DFT results

Calculations on Fr4BiSbCl12 (P4/mmm) with r2SCAN+rVV10 yield an average Bader volume of Fr of 40.6 Å³, an average Bader volume of Bi of 19.7 Å³, an average Bader volume of Sb of 12.3 Å³ and an average Bader volume of Cl of 32.1 Å³.
Calculations on post-perovskite magnesium metagermanate (Cmcm) with r²SCAN yield an average Bader volume of Mg of 4.7 Å³, an average Bader volume of Ge of 6.0 Å³ and an average Bader volume of O of 11.6 Å³.
Calculations on NaGaUCl6 (P-31c) with r2SCAN+U yield an average Bader volume of Na of 9.3 Å³, an average Bader volume of Ga of 25.0 Å³, an average Bader volume of U of 19.1 Å³ and an average Bader volume of Cl of 35.4 Å³.
Calculations on Sc₃MgN (P2₁/m) with r²SCAN yield an average Bader volume of Sc of 17.8 Å³, an average Bader volume of Mg of 25.8 Å³ and an average Bader volume of N of 15.1 Å³.
With r²SCAN, we obtain for SrMgPdZn (R3m) an average Bader volume of Sr of 22.7 Å³, an average Bader volume of Mg of 8.8 Å³, an average Bader volume of Pd of 37.5 Å³ and an average Bader volume of Zn of 28.9 Å³.
Calculations on AgPdAuF6 (P42nm) with r²SCAN yield an average Bader volume of Ag of 19.0 Å³, an average Bader volume of Pd of 11.5 Å³, an average Bader volume of Au of 21.3 Å³ and an average Bader volume of F of 13.9 Å³.
Calculations on Y₂Pd₉Sb₃ (C2/c) with r²SCAN yield an average Bader volume of Y of 15.2 Å³, an average Bader volume of Pd of 18.7 Å³ and an average Bader volume of Sb of 18.8 Å³.
Calculations on Ba₇Al(BO₃)₆ (R3̄) with r²SCAN yield an average Bader volume of Ba of 24.0 Å³, an average Bader volume of Al of 3.3 Å³, an average Bader volume of B of 1.6 Å³ and an average Bader volume of O of 15.9 Å³.
Calculations on CaCoFeF₆ (P4₂nm) with r2SCAN+U yield an average Bader volume of Ca of 11.6 Å³, an average Bader volume of Co of 9.5 Å³, an average Bader volume of Fe of 10.0 Å³ and an average Bader volume of F of 14.6 Å³.
With r²SCAN, we obtain for RbPdPu₂S₄ (Cmcm) an average Bader volume of Rb of 25.9 Å³, an average Bader volume of Pd of 19.5 Å³, an average Bader volume of Pu of 20.3 Å³ and an average Bader volume of S of 27.8 Å³.
With r²SCAN, we obtain for BaPdZnIn₂ (P4/nmm) an average Bader volume of Ba of 27.4 Å³, an average Bader volume of Pd of 26.3 Å³, an average Bader volume of Zn of 21.7 Å³ and an average Bader volume of In of 25.3 Å³.
With r2SCAN+rVV10, we obtain for Sr₂CaScSe₄ (P2/m) an average Bader volume of Sr of 19.0 Å³, an average Bader volume of Ca of 13.5 Å³, an average Bader volume of Sc of 12.4 Å³ and an average Bader volume of Se of 36.2 Å³.
With r2SCAN+rVV10, we obtain for La₆Ge₂SbSe₃ (C2/m) an average Bader volume of La of 23.9 Å³, an average Bader volume of Ge of 37.0 Å³, an average Bader volume of Sb of 41.5 Å³ and an average Bader volume of Se of 35.1 Å³.
With r2SCAN+rVV10, we obtain for La₄As₂PS (P2/m) an average Bader volume of La of 22.7 Å³, an average Bader volume of As of 34.6 Å³, an average Bader volume of P of 33.0 Å³ and an average Bader volume of S of 30.2 Å³.
Calculations on YTa2Fe3 (P4/mmm) with r²SCAN yield an average Bader volume of Y of 15.7 Å³, an average Bader volume of Ta of 14.8 Å³ and an average Bader volume of Fe of 16.4 Å³.
Calculations on AcTc₂O₈Br (C2/m) with r²SCAN yield an average Bader volume of Ac of 22.7 Å³, an average Bader volume of Tc of 11.6 Å³, an average Bader volume of O of 19.2 Å³ and an average Bader volume of Br of 41.4 Å³.
Calculations on Ca₄BiS₂ (Cmcm) with r2SCAN+rVV10 yield an average Bader volume of Ca of 15.5 Å³, an average Bader volume of Bi of 55.8 Å³ and an average Bader volume of S of 34.6 Å³.
Calculations on Sc6CSe3S2 (C2/m) with r²SCAN yield an average Bader volume of Sc of 10.8 Å³, an average Bader volume of C of 19.5 Å³, an average Bader volume of Se of 28.2 Å³ and an average Bader volume of S of 24.7 Å³.
With r²SCAN, we obtain for Mg₈Mn (I4/mmm) an average Bader volume of Mg of 17.1 Å³ and an average Bader volume of Mn of 58.2 Å³.
Calculations on CsRbAgBi (P2₁/m) with r2SCAN+rVV10 yield an average Bader volume of Cs of 41.7 Å³, an average Bader volume of Rb of 31.8 Å³, an average Bader volume of Ag of 33.9 Å³ and an average Bader volume of Bi of 54.0 Å³.
Calculations on CaYNi₄In₂ (Pmm2) with r²SCAN yield an average Bader volume of Ca of 13.5 Å³, an average Bader volume of Y of 16.0 Å³, an average Bader volume of Ni of 14.7 Å³ and an average Bader volume of In of 27.0 Å³.
With r2SCAN+rVV10, we obtain for Rb₃La₃NpSe₈ (R3̄m) an average Bader volume of Rb of 29.4 Å³, an average Bader volume of La of 22.5 Å³, an average Bader volume of Np of 20.6 Å³ and an average Bader volume of Se of 40.9 Å³.
Calculations on FrVTe₂ (C2/c) with r2SCAN+rVV10 yield an average Bader volume of Fr of 45.6 Å³, an average Bader volume of V of 14.1 Å³ and an average Bader volume of Te of 51.4 Å³.
Calculations on Mg4Rh5Ge (P4/mmm) with r²SCAN yield an average Bader volume of Mg of 5.1 Å³, an average Bader volume of Rh of 22.4 Å³ and an average Bader volume of Ge of 12.4 Å³.
With r²SCAN, we obtain for LaFe₂B₆ (Immm) an average Bader volume of La of 17.2 Å³, an average Bader volume of Fe of 9.3 Å³ and an average Bader volume of B of 8.2 Å³.
With r²SCAN, we obtain for Sc₃ZrGe₂C₂ (P3m1) an average Bader volume of Sc of 10.5 Å³, an average Bader volume of Zr of 13.3 Å³, an average Bader volume of Ge of 27.3 Å³ and an average Bader volume of C of 16.8 Å³.
With r²SCAN, we obtain for SrAu₁₀Al₂ (Fmmm) an average Bader volume of Sr of 17.8 Å³, an average Bader volume of Au of 21.8 Å³ and an average Bader volume of Al of 5.8 Å³.
With r²SCAN, we obtain for Na4SeS (P4/mmm) an average Bader volume of Na of 10.5 Å³, an average Bader volume of Se of 54.7 Å³ and an average Bader volume of S of 49.8 Å³.
With r2SCAN+U, we obtain for MnGa4O8 (C2/m) an average Bader volume of Mn of 6.8 Å³, an average Bader volume of Ga of 7.7 Å³ and an average Bader volume of O of 12.9 Å³.
With r2SCAN+rVV10, we obtain for RbK4I4Br (I4/m) an average Bader volume of Rb of 29.7 Å³, an average Bader volume of K of 23.0 Å³, an average Bader volume of I of 62.4 Å³ and an average Bader volume of Br of 51.6 Å³.
Calculations on Dy₂SiO₄Se (Pbcm) with r²SCAN yield an average Bader volume of Dy of 13.8 Å³, an average Bader volume of Si of 2.7 Å³, an average Bader volume of O of 12.9 Å³ and an average Bader volume of Se of 29.7 Å³.
Calculations on Pd₂CuGa (Fm3̄m) with r²SCAN yield an average Bader volume of Pd of 16.1 Å³, an average Bader volume of Cu of 11.0 Å³ and an average Bader volume of Ga of 11.6 Å³.